Calculated properties

Ca1 F6 Hg1 Zn1 in #44 was studied in r2SCAN+D4 (remark: doubtful), where its reciprocal of the direction-averaged inverse hole effective mass equals 4.814 m_e. Within PBEsol, Br6 In1 Se1 Tl1 in #82 (remark: doubtful: two programs disagree under PBEsol) is found to have a reciprocal of the direction-averaged inverse hole effective mass of 1.203 m_e. Bi1 Rh4 Sb3 Zr4 in #215 was studied in r2SCAN, where its reciprocal of the direction-averaged inverse hole effective mass equals 0.386 m_e, its max. Γ phonon freq. (computed cell) equals 221.9 cm⁻¹ and its excess enthalpy over a mechanical mixture of F-43m ZrRhSb and F-43m ZrRhBi equals 1.630 meV/atom. Within PBEsol, SrAg2S2 in I41/amd is found to have a reciprocal of the direction-averaged inverse hole effective mass of 0.407 m_e, a modulus of rigidity (Hill average) of 17.31 GPa, a VRH-averaged elastic modulus E of 45.95 GPa, an elastic constant C11 of 70.83 GPa and an elastic constant C12 of 14.64 GPa. I3 Sb1 Zn3 in #6 was studied in MS-PBEl, where its reciprocal of the direction-averaged inverse hole effective mass equals 0.247 m_e. Lu1 O8 Sc1 Ta2 in #5 was studied in LMBJ, where its reciprocal of the direction-averaged inverse hole effective mass equals 3.106 m_e. Bi1 Br3 Cl3 Hg1 Rb1 in #1 was studied in LAK (remark: doubtful), where its reciprocal of the direction-averaged inverse hole effective mass equals 4.784 m_e. Within LDA, As1 Ga5 P2 Sb2 in #119 is found to have a reciprocal of the direction-averaged inverse hole effective mass of 0.083 m_e. Ag1 Cl6 Na1 Pt1 in #149 was studied in TASK (remark: doubtful), where its reciprocal of the direction-averaged inverse hole effective mass equals 3.358 m_e. Within BEEF-vdW, Bi2 Na2 O2 S1 Se1 in #99 is found to have a reciprocal of the direction-averaged inverse hole effective mass of 0.799 m_e. Al1 Cl8 Cu2 Sc1 in #5 was studied in r2SCAN+D3(BJ) (remark: doubtful), where its reciprocal of the direction-averaged inverse hole effective mass equals 5.987 m_e. BaIn2O4 in I41/amd was studied in PBEsol (remark: doubtful), where its reciprocal of the direction-averaged inverse hole effective mass equals 4.766 m_e. Pb2SbAsO4I2 in Amm2 was studied in PBEsol, where its reciprocal of the direction-averaged inverse hole effective mass equals 0.990 m_e, its modulus of rigidity (Hill average) equals 12.57 GPa, its VRH-averaged elastic modulus E equals 34.73 GPa, its max. Γ phonon freq. (computed cell) equals 542.6 cm⁻¹, its isotropic Poisson ratio (VRH) equals 0.382 and its polycrystalline longitudinal elastic wave velocity v_l equals 2.976 km/s. O3 Pt1 Sr1 in #74 was studied in mBJ, where its reciprocal of the direction-averaged inverse hole effective mass equals 1.767 m_e. Within r2SCAN, Cs2 F4 Rb1 Tl1 in #10 (remark: doubtful) is found to have a reciprocal of the direction-averaged inverse hole effective mass of 1.666 m_e. Within mBJ, Mg3ZnSe4 in Cmmm (remark: doubtful) is found to have a reciprocal of the direction-averaged inverse hole effective mass of 0.658 m_e.